r2SCAN with HSE06 band edges predicts that As<sub>Ge</sub> in rutile GeO<sub>2</sub> (Δμ at the growth limit of lowest defect ΔH<sub>f</sub>) (remark: further charges may be stable) has a formation energy with Fermi level in mid gap of -0.14 eV.